* B-precovered Ir(211) (3.7 B per nm²) with adsorbed BH2, A = 1.09 nm²: rev-vdW-DF2 (remark: an adsorbed state may be short-lived) shortest boron-boron bond from adsorbate to surface 1.72 angstrom, nearest surface Ir distance from adsorbate B 2.15 angstrom, nearest surface B distance from adsorbate H 1.29 angstrom, longest B-H bond length in the adsorbate 1.45 angstrom